Relaxed structures from a DFT study of Co on Ga's site in Ga3AlP4 (P-43m)

They can include metastable forms and reference structures, such as a clean host or a free molecule. Learned potentials proposed many of the starting structures, and made any amorphous part.

A periodic cell (Al6CoGa17P24, charge -1, net moment 3 μB), relaxed in DD-RSH-CAM:
48
Lattice="-5.4595 -5.4595 5.4595 -5.4595 5.4595 5.4595 -5.4595 0 -10.9189" pbc="T T T"
Ga -8.181 -0.004 -8.161
P -9.559 -1.373 -6.81
P -6.824 1.342 -6.81
Al -5.483 -0.004 -5.461
Ga -8.182 2.701 -5.472
Ga -8.191 -2.759 -5.447
P -9.552 -4.115 -4.107
P -6.817 -1.372 -4.086
P -9.559 1.363 -4.093
P -4.094 1.352 -4.106
Co -10.918 -2.728 -2.729
Ga -5.465 -2.73 -2.714
Ga -8.195 -0.008 -2.713
Ga -2.729 0.001 -2.729
Ga -10.916 2.729 -2.729
P -6.83 -4.101 -1.356
P -12.273 1.362 -1.368
P -6.81 1.371 -1.369
P -9.554 4.102 -1.359
P -4.104 -1.353 -1.349
P -9.552 -1.342 -1.347
Ga -8.201 -2.705 -0.008
Al -16.351 -0.003 0.003
Al -10.907 -0.004 -0.006
Al -5.462 0.013 0.01
Ga -8.189 2.73 -0.003
P -12.274 -1.374 1.354
P -6.818 -1.36 1.369
P -1.358 -1.359 1.359
P -9.567 1.371 1.366
P -4.082 1.358 1.358
P -6.813 4.108 1.351
Ga -10.908 -2.727 2.717
Ga -5.464 -2.727 2.743
Ga -13.652 -0.001 2.7
Ga -8.186 0.014 2.729
Ga -5.451 2.73 2.713
P -6.819 -4.107 4.105
P -9.554 -1.357 4.09
P -6.807 1.372 4.094
P -4.099 4.087 4.086
Ga -8.173 -2.705 5.465
Al -10.913 0.012 5.451
Al -5.469 -0.004 5.467
Ga -8.185 2.731 5.462
P -6.824 -1.344 6.807
P -9.564 1.371 6.828
Ga -8.179 -0.008 8.172

A periodic cell (Al6CoGa17P24, charge -2, net moment 2 μB), relaxed in DD-RSH-CAM:
48
Lattice="-5.4595 -5.4595 5.4595 -5.4595 5.4595 5.4595 -5.4595 0 -10.9189" pbc="T T T"
P -6.813 -1.343 -9.561
Ga -8.174 0.004 -8.134
P -9.57 -1.369 -6.801
P -6.825 1.367 -6.811
Ga -8.193 -2.771 -5.454
Al -5.517 0.006 -5.463
Ga -8.18 2.686 -5.467
P -9.543 -4.101 -4.114
P -12.229 -1.388 -4.056
P -6.834 -1.373 -4.079
P -9.57 1.355 -4.086
P -4.095 1.357 -4.121
Co -10.91 -2.834 -2.737
Ga -5.479 -2.729 -2.712
Ga -8.226 -0.026 -2.684
Ga -2.729 0.023 -2.728
Ga -10.914 2.73 -2.729
P -6.849 -4.101 -1.354
P -9.608 -1.387 -1.401
P -4.098 -1.35 -1.356
P -12.262 1.358 -1.375
P -6.807 1.372 -1.368
P -9.56 4.119 -1.354
Ga -8.227 -2.663 -0.032
Al -16.32 0.002 0.003
Al -10.877 -0.018 -0.031
Al -5.454 0.02 0.012
Ga -8.192 2.738 -0.011
P -12.261 -1.372 1.343
P -6.816 -1.354 1.368
P -9.566 1.382 1.37
P -4.067 1.36 1.357
P -6.821 4.11 1.357
Ga -10.907 -2.726 2.712
Ga -5.464 -2.726 2.749
Ga -13.657 0 2.675
Ga -8.187 0.021 2.73
Ga -5.44 2.73 2.712
P -6.818 -4.102 4.12
P -9.558 -1.352 4.093
P -6.809 1.381 4.093
Ga -8.148 -2.664 5.491
Al -10.922 0.02 5.45
Al -5.5 -0.02 5.492
Ga -8.183 2.74 5.471
P -9.566 1.372 6.828
Ga -8.149 -0.026 8.145
P -9.542 -1.376 9.538

A periodic cell (Al6CoGa17P24, charge -2, net moment 2 μB), relaxed in DD-RSH-CAM:
48
Lattice="-5.4595 -5.4595 5.4595 -5.4595 5.4595 5.4595 -5.4595 0 -10.9189" pbc="T T T"
Ga -8.182 0.001 -8.165
P -9.555 -1.37 -6.804
P -6.825 1.347 -6.806
Ga -8.184 -2.778 -5.456
Al -5.48 -0.001 -5.454
Ga -8.192 2.681 -5.462
P -9.555 -4.11 -4.107
P -6.822 -1.377 -4.09
P -9.57 1.344 -4.089
P -4.091 1.352 -4.109
P -12.273 4.102 -4.101
Co -10.918 -2.726 -2.728
Ga -5.47 -2.725 -2.71
Ga -8.185 -0.003 -2.705
Ga -2.729 -0.008 -2.729
Ga -10.916 2.715 -2.728
P -12.266 1.345 -1.367
P -6.801 1.374 -1.364
P -9.558 4.104 -1.358
P -9.544 -1.346 -1.339
P -4.101 -1.348 -1.349
Ga -8.192 -2.698 0.001
Al -16.353 0 -0.005
Al -10.889 0.004 0.01
Al -5.46 0.001 0.01
Ga -8.19 2.74 -0.006
P -12.277 -1.371 1.343
P -6.808 -1.354 1.378
P -9.556 1.38 1.377
P -4.08 1.354 1.352
P -6.819 4.111 1.354
Ga -10.912 -2.721 2.706
Ga -13.65 0.002 2.703
Ga -8.187 -0.003 2.731
Ga -5.444 2.737 2.709
Ga -5.46 -2.722 2.752
P -6.821 -4.109 4.106
P -9.569 -1.353 4.086
P -12.293 1.353 4.108
P -6.815 1.381 4.081
P -4.091 4.084 4.09
Al -5.484 0.004 5.449
Ga -8.181 -2.699 5.455
Al -10.917 0 5.454
Ga -8.183 2.742 5.463
P -6.829 -1.347 6.798
P -9.57 1.374 6.821
Ga -8.188 -0.003 8.163

A periodic cell (Al6CoGa17P24, charge -4), relaxed in DD-RSH-CAM:
48
Lattice="-5.4595 -5.4595 5.4595 -5.4595 5.4595 5.4595 -5.4595 0 -10.9189" pbc="T T T"
P -6.785 -1.317 -9.538
Ga -8.156 0.055 -8.129
P -9.534 -1.353 -6.794
P -6.793 1.412 -6.799
Ga -8.187 2.665 -5.456
Ga -8.174 -2.792 -5.448
Al -5.497 0.037 -5.441
P -9.56 -4.058 -4.104
P -6.823 -1.358 -4.08
P -9.569 1.35 -4.08
P -12.201 -1.414 -4.038
Ga -13.6 -0.021 -2.776
Co -10.898 -2.835 -2.73
Ga -5.465 -2.711 -2.723
Ga -8.217 -0.025 -2.665
Ga -2.722 -0.007 -2.72
Ga -10.908 2.706 -2.723
P -14.995 -1.36 -1.365
P -9.619 -1.411 -1.402
P -12.251 1.352 -1.359
P -6.811 1.376 -1.351
P -9.572 4.144 -1.365
P -6.831 -4.083 -1.345
P -4.095 -1.348 -1.343
Ga -8.222 -2.65 -0.015
Al -16.32 0.035 0
Al -10.861 -0.024 -0.006
Al -5.443 0.009 0.016
Ga -8.202 2.777 -0.015
P -9.547 -4.091 1.365
P -12.283 -1.356 1.354
P -6.795 -1.344 1.376
P -9.545 1.376 1.368
P -4.064 1.377 1.359
P -6.811 4.112 1.37
Ga -10.919 -2.698 2.718
Ga -13.656 0.05 2.688
Ga -8.179 -0.012 2.739
Ga -5.431 2.743 2.737
Ga -5.433 -2.701 2.758
P -6.805 -4.091 4.11
P -9.567 -1.341 4.107
P -6.808 1.377 4.109
Ga -8.134 -2.652 5.488
Al -10.923 0.006 5.463
Al -5.499 -0.023 5.487
Ga -8.154 2.773 5.491
P -9.546 1.374 6.824

A periodic cell (Al6CoGa17P24, charge -4, net moment 2 μB), relaxed in DD-RSH-CAM:
48
Lattice="-5.4595 -5.4595 5.4595 -5.4595 5.4595 5.4595 -5.4595 0 -10.9189" pbc="T T T"
P -6.801 -1.34 -9.546
Ga -8.179 0.011 -8.155
P -9.546 -1.36 -6.786
P -6.819 1.356 -6.793
Ga -8.189 2.687 -5.453
Ga -8.171 -2.772 -5.45
Al -5.469 0.009 -5.443
P -9.544 -4.101 -4.103
P -6.816 -1.364 -4.084
P -9.567 1.346 -4.078
Co -10.911 -2.736 -2.719
Ga -5.46 -2.715 -2.707
Ga -8.18 0 -2.691
Ga -2.722 0.002 -2.721
Ga -10.909 2.718 -2.72
P -14.999 -1.363 -1.359
P -12.252 1.346 -1.359
P -6.793 1.384 -1.354
P -9.555 4.121 -1.356
P -6.823 -4.092 -1.342
P -9.546 -1.345 -1.338
P -4.092 -1.341 -1.34
Ga -8.186 -2.685 0.008
Al -16.348 0.01 0.001
Al -10.874 0.008 0.017
Al -5.449 0.013 0.016
Ga -8.186 2.753 -0.004
P -12.271 -1.361 1.344
P -9.544 -4.094 1.36
P -6.793 -1.347 1.381
P -9.542 1.388 1.386
P -4.071 1.367 1.36
P -6.812 4.119 1.363
Ga -10.909 -2.709 2.715
Ga -13.636 0.013 2.711
Ga -8.177 0 2.738
Ga -5.436 2.745 2.722
Ga -5.446 -2.711 2.761
P -6.812 -4.096 4.113
P -9.566 -1.344 4.098
P -6.81 1.388 4.091
Ga -8.17 -2.686 5.464
Al -10.912 0.009 5.463
Al -5.482 0.007 5.461
Ga -8.169 2.752 5.477
P -6.812 -1.347 6.813
P -9.564 1.383 6.827
Ga -8.175 0.002 8.164

A periodic cell (Al6CoGa17P24, charge -3, net moment 1 μB), relaxed in DD-RSH-CAM:
48
Lattice="-5.4595 -5.4595 5.4595 -5.4595 5.4595 5.4595 -5.4595 0 -10.9189" pbc="T T T"
P -6.799 -1.333 -9.544
Ga -8.16 0.032 -8.122
P -9.557 -1.356 -6.791
P -6.78 1.404 -6.837
Al -5.508 0.033 -5.46
Ga -8.167 2.664 -5.476
Ga -8.184 -2.772 -5.447
P -9.525 -4.122 -4.126
P -6.83 -1.355 -4.083
P -9.563 1.354 -4.088
P -12.232 -1.387 -4.05
Co -10.848 -2.812 -2.779
Ga -5.474 -2.715 -2.721
Ga -8.221 -0.018 -2.669
Ga -2.722 0.004 -2.721
Ga -10.908 2.711 -2.727
P -14.997 -1.371 -1.368
P -9.607 -1.387 -1.383
P -12.261 1.359 -1.362
P -6.807 1.377 -1.353
P -9.569 4.129 -1.36
P -6.834 -4.088 -1.347
P -4.099 -1.351 -1.347
Ga -8.223 -2.659 -0.02
Al -16.331 0.009 -0.004
Al -10.874 -0.014 -0.014
Al -5.45 0.011 0.017
Ga -8.202 2.756 -0.01
P -12.269 -1.37 1.345
P -9.547 -4.099 1.358
P -6.808 -1.35 1.378
P -9.559 1.38 1.373
P -4.067 1.361 1.359
P -6.814 4.107 1.364
Ga -10.913 -2.717 2.713
Ga -13.641 0.012 2.694
Ga -8.187 0.004 2.738
Ga -5.428 2.738 2.723
Ga -5.448 -2.71 2.756
P -6.813 -4.093 4.117
P -9.565 -1.351 4.101
P -6.808 1.381 4.096
Ga -8.147 -2.658 5.495
Al -10.92 0.012 5.46
Al -5.506 -0.015 5.493
Ga -8.167 2.757 5.482
P -9.561 1.379 6.827
Ga -8.154 -0.018 8.149

A periodic cell (Al6CoGa17P24, charge -3, net moment 1 μB), relaxed in DD-RSH-CAM:
48
Lattice="-5.4595 -5.4595 5.4595 -5.4595 5.4595 5.4595 -5.4595 0 -10.9189" pbc="T T T"
P -6.807 -1.345 -9.554
Ga -8.177 0 -8.156
P -9.555 -1.363 -6.799
P -6.819 1.352 -6.803
Ga -8.176 -2.755 -5.454
Al -5.475 0.002 -5.454
Ga -8.183 2.698 -5.46
P -9.54 -4.104 -4.109
P -6.812 -1.367 -4.086
P -9.564 1.352 -4.083
Co -10.907 -2.732 -2.727
Ga -5.46 -2.726 -2.707
Ga -8.186 -0.007 -2.703
Ga -2.725 0.008 -2.725
Ga -10.913 2.728 -2.724
P -14.999 -1.363 -1.361
P -12.262 1.346 -1.364
P -6.798 1.376 -1.361
P -9.555 4.115 -1.358
P -6.822 -4.098 -1.345
P -9.541 -1.349 -1.341
P -4.093 -1.349 -1.344
Ga -8.185 -2.699 0.005
Al -16.348 0.005 0.001
Al -10.883 0.002 0.002
Al -5.452 0.017 0.013
Ga -8.186 2.74 -0.007
P -12.271 -1.36 1.341
P -9.55 -4.097 1.356
P -6.8 -1.351 1.378
P -9.55 1.384 1.378
P -4.076 1.362 1.363
P -6.814 4.109 1.359
Ga -10.911 -2.719 2.713
Ga -13.64 0.004 2.707
Ga -8.18 0.014 2.736
Ga -5.438 2.739 2.719
Ga -5.456 -2.725 2.753
P -6.821 -4.099 4.112
P -9.564 -1.352 4.091
P -6.804 1.383 4.091
Ga -8.178 -2.698 5.464
Al -10.912 0.011 5.46
Al -5.474 0 5.467
Ga -8.173 2.739 5.47
P -6.817 -1.351 6.808
P -9.566 1.38 6.824
Ga -8.175 -0.005 8.163

A periodic cell (Al6CoGa17P24, net moment 4 μB), relaxed in DD-RSH-CAM:
48
Lattice="-5.4595 -5.4595 5.4595 -5.4595 5.4595 5.4595 -5.4595 0 -10.9189" pbc="T T T"
Ga -8.197 -0.031 -8.179
P -6.848 1.333 -6.832
Ga -8.196 -2.729 -5.452
Al -5.468 -0.006 -5.474
Ga -8.178 2.729 -5.467
Al -10.921 0 -5.439
Al -10.905 5.454 -5.445
P -9.532 -4.121 -4.086
P -6.82 -1.364 -4.092
P -4.096 1.348 -4.113
P -9.556 1.372 -4.103
Co -10.916 -2.73 -2.726
Ga -8.163 0.033 -2.733
Ga -2.728 -0.004 -2.73
Ga -10.918 2.733 -2.729
P -4.1 -1.356 -1.355
P -9.52 -1.328 -1.378
P -12.278 1.373 -1.354
P -6.795 1.379 -1.363
P -9.552 4.091 -1.355
Ga -8.189 -2.739 -0.015
Al -10.911 0.001 -0.017
Al -5.454 0.011 0.005
Ga -8.182 2.726 0.002
P -12.253 -1.367 1.351
P -6.824 -1.356 1.352
P -9.555 1.357 1.36
P -4.093 1.354 1.377
P -6.814 4.104 1.358
Ga -10.893 -2.731 2.72
Ga -5.483 -2.731 2.737
Ga -13.637 -0.027 2.717
Ga -8.187 -0.002 2.73
Ga -10.912 2.731 2.728
Ga -5.46 2.731 2.73
P -6.819 -4.111 4.112
P -9.551 -1.356 4.106
P -4.123 -1.367 4.11
P -12.279 1.356 4.083
P -6.815 1.356 4.101
P -4.095 4.095 4.093
Ga -8.186 -2.738 5.472
Al -10.921 0.01 5.455
Ga -8.191 2.724 5.456
P -6.855 -1.333 6.841
P -9.579 1.379 6.823
P -6.821 4.09 6.812
Ga -8.21 0.033 8.194

A periodic cell (Al6CoGa17P24, charge +1, net moment 3 μB), relaxed in DD-RSH-CAM with forces of up to 0.12 eV/Å left:
48
Lattice="-5.4595 -5.4595 5.4595 -5.4595 5.4595 5.4595 -5.4595 0 -10.9189" pbc="T T T"
P -6.808 -1.343 -9.552
Ga -8.171 0.026 -8.197
P -9.542 -1.36 -6.824
P -6.842 1.386 -6.762
Al -10.923 -5.433 -5.454
Ga -8.151 -2.735 -5.487
Al -5.434 0.016 -5.452
Ga -8.218 2.734 -5.43
P -9.51 -4.071 -4.12
P -6.809 -1.361 -4.116
P -9.58 1.353 -4.087
P -4.089 1.356 -4.074
Co -10.931 -2.73 -2.75
Ga -8.186 -0.015 -2.767
Ga -2.719 -0.018 -2.722
Ga -10.917 2.741 -2.73
Ga -5.47 2.723 -2.734
P -4.095 -1.368 -1.353
P -6.835 1.347 -1.36
P -12.267 1.354 -1.386
P -9.56 4.112 -1.366
P -9.521 -1.356 -1.303
Ga -8.166 -2.77 0.025
Al -10.952 -0.005 0.008
Al -5.461 -0.011 -0.001
Ga -8.2 2.728 -0.011
P -12.298 -1.363 1.37
P -6.818 -1.366 1.369
P -9.559 1.354 1.355
P -4.104 1.36 1.352
P -6.817 4.085 1.355
Ga -5.442 -2.735 2.732
Ga -13.647 0.017 2.741
Ga -8.193 -0.006 2.728
Ga -10.911 2.732 2.735
Ga -5.458 2.728 2.727
P -6.819 -4.091 4.093
P -9.57 -1.367 4.085
P -12.26 1.358 4.105
P -6.818 1.359 4.093
P -4.108 4.102 4.109
Ga -8.206 -2.734 5.436
Al -5.447 -0.002 5.442
Al -10.912 -0.012 5.463
Ga -8.176 2.732 5.465
P -6.849 -1.34 6.782
P -9.55 1.36 6.817
Ga -8.198 -0.008 8.198

A periodic cell (Al6CoGa17P24, charge +1, atomic moments summing to 1 μB), relaxed in r2SCAN with forces of up to 0.14 eV/Å left:
48
Lattice="-5.4595 -5.4595 5.4595 -5.4595 5.4595 5.4595 -5.4595 0 -10.9189" pbc="T T T"
P -6.818 1.5 -6.869
P -9.537 -1.35 -6.839
Ga -8.159 -2.71 -5.495
Al -5.436 0.058 -5.499
Al -10.933 -5.404 -5.431
Al -10.892 -0.035 -5.433
Ga -8.219 2.756 -5.435
P -9.56 -3.969 -4.054
P -6.808 -1.337 -4.139
P -9.565 1.365 -4.088
P -12.219 -1.456 -3.99
Ga -8.198 -0.024 -2.769
Co -10.913 -2.785 -2.737
Ga -13.647 -0.019 -2.705
Ga -2.725 -0.004 -2.734
Ga -10.919 2.747 -2.733
Ga -5.467 2.725 -2.72
P -9.633 -1.454 -1.459
P -4.094 -1.365 -1.373
P -6.853 1.346 -1.376
P -12.275 1.367 -1.381
P -9.551 4.116 -1.376
P -15.033 -1.34 -1.334
Ga -8.194 -2.759 -0.025
Al -10.948 -0.03 -0.03
Al -5.469 -0.003 -0.012
Ga -8.191 2.73 -0.007
P -6.846 -1.363 1.343
P -9.553 1.337 1.332
P -9.551 -4.08 1.369
P -12.297 -1.353 1.375
P -1.364 -1.343 1.365
P -4.118 1.371 1.363
P -6.82 4.088 1.366
Ga -5.454 -2.726 2.71
Ga -13.651 0.036 2.736
Ga -8.193 -0.006 2.729
Ga -2.718 0.04 2.708
Ga -10.906 2.737 2.696
Ga -5.469 2.73 2.754
P -6.822 -4.076 4.087
P -9.544 -1.366 4.11
P -6.823 1.334 4.123
P -12.259 1.375 4.082
Ga -8.184 -2.753 5.474
Al -10.914 0.002 5.466
Ga -8.187 2.732 5.456
P -9.531 1.356 6.828
